First-principles data

r2SCAN run on K2Mo2O7 (C2/m) finished: VB1–VB2 splitting = 0.00 eV
r2SCAN run on orthorhombic LaTaO4 finished: occupation n_2p per O atom = 4.8, centroid of the occupied O 2p PDOS (E_VBM = 0) = -1.96 eV
r2SCAN run on orthorhombic Mn2Ru3Al (Cmmm, No. 65) finished: E_f = -0.34 eV per atom
HSE06 run on hexagonal MgCuAs (P63mc, No. 186) finished: theoretical bandgap energy = 0.32 eV
r2SCAN run on tetragonal TaW5Mo4 (P4/mmm, No. 123) finished: d_NN(W–Mo) = 2.73 angstrom, d_NN(Ta–W) = 2.79 angstrom
r2SCAN run on orthorhombic Bi2CuScS5 (Cmc21, No. 36) finished: occupation n_6s per Bi atom = 1.9, centroid of the occupied Bi 6s PDOS (E_VBM = 0) = -10.89 eV, occupation n_6p per Bi atom = 2.2, occupation n_3d per Cu atom = 9.7, centroid of the occupied Cu 3d PDOS (E_VBM = 0) = -1.93 eV, occupation n_3d per Sc atom = 1.6
r2SCAN run on tetragonal BaSr2Al (P4mm, No. 99) (remark: metallic, and in good metals electrons carry most of the heat) finished: K/G = 1.37, v_l = 3.20 km s⁻¹, transverse elastic wave velocity v_t = 1.95 km s⁻¹, Debye velocity = 2.15 km s⁻¹, characteristic Debye temperature Θ = 179 K, minimum lattice thermal conductivity κ_min = 0.31 W/(m K)
r2SCAN run on orthorhombic Zr2FeNi (Amm2, No. 38) finished: local magnetic moment on Fe = 2.20 Bohr magnetons
r2SCAN run on Co3Zn4 (I4/mmm) finished: interband ε_2 at 0.5 eV = 48, interband ε_2 at 0.75 eV = 36, interband ε_2 at 1 eV = 32, interband ε_2 at 1.25 eV = 34, interband ε_2 at 1.5 eV = 22, interband ε_2 at 2 eV = 17
r2SCAN run on monoclinic Rb2YBiO4 (P2/m, No. 10) finished: E_f = -2.15 eV per atom
r2SCAN+rVV10 run on tetragonal Ba2SrMgO (P4/mmm, No. 123) finished: average volume per atom = 32.8 Å³ per atom
r2SCAN run on tetragonal NdCu2Si2 (I4/mmm, No. 139) finished: Drude plasma energy ħΩ_p = 5.26 eV, RMS Fermi velocity = 8.60 ×10⁵ m/s, interconnect figure of merit ρλ = 15.6 ×10⁻¹⁶ Ω m², min. plasma freq. = 5.23 eV, maximum Drude plasma frequency = 5.31 eV, ρλ product along the best axis = 14.3 ×10⁻¹⁶ Ω m²